Simulation summary

At the DFT (PBEsol) level, an isolated sheet of VWS2Te2 (both in-plane lattice constants changed by -1.5%) shows a magnetic moment per atom of 0.1 Bohr magnetons per atom. At the HSEsol level, vacancy-ordered double perovskite MoRb2Cl6 shows a magnetic moment per atom of 0.2 Bohr magnetons per atom. At the DFT (r2SCAN) level, MnCr5O12 (C2) shows a magnetic moment per atom of 0.7 Bohr magnetons per atom. According to PBE+U, KNaFe2F7 (Imm2) has a magnetic moment per atom of 0.1 Bohr magnetons per atom.